DFT results

Formula & Symmetry & System & Functional & Result \\
\hline
Sc9Ni3PtAu5 & Cm & far pair & MS1 & electronic density of states near the Fermi level (within about 0.4 eV) 0.644 states/eV per atom \\
CaO2 & Pna21 & (010) surface, 3.6 Å film & PBEsol & ionization energy 5.3 eV \\